First-principles data

BaW2TeO9 (P2_1) was studied in r2SCAN, for one domain at 0 K, where its absolute value of the piezoelectric charge constant d_33 along the c axis equals 0.0 pC/N.